Calculations on Ge on Al's site in α-Al2O3 (R-3c) (charge -2, spin 1/2, about C3 symmetry, nucleus: Al with 6 O at 1.86 to 1.97 Å, 3.21 Å from the atom with the most spin) with DFT-HSE06 (remark: this charge is never the stable one) yield an aluminum-27 nuclear quadrupole coupling eQV_zz/h of 2.63 MHz, a η_EFG of 0.00, a net spin within the atom's Voronoi cell of 0.000 electrons and an atomic p spin population ρ_p (PAW sphere) of -0.001 electrons. With r²SCAN on HSE06 geometries, we obtain for P on Al's site in wurtzite AlN (P63mc) (charge -1, spin 1/2, about Cs symmetry, nucleus: Al with 4 N at 1.87 to 1.90 Å, 5.81 Å from the atom with the most spin, mean of 2 alike) (remark: this charge is never the stable one) an aluminum-27 nuclear quadrupole coupling eQV_zz/h of 1.99 MHz and a net spin within the atom's Voronoi cell of 0.002 electrons. With DFT-HSE06, we obtain for an Al_Si-Cu_i pair in alpha-quartz SiO2 (charge -1, spin 1/2, about C2 symmetry, nucleus: Al with 4 O at 1.69 to 1.75 Å, part of the defect, 2.7 Å from the atom with the most spin) (remark: this charge is never the stable one) an aluminum-27 nuclear quadrupole coupling eQV_zz/h of -7.76 MHz, a η_EFG of 0.83, a net spin within the atom's Voronoi cell of 0.001 electrons and a d-projected spin magnetization within the atom's PAW sphere of 0.001 electrons.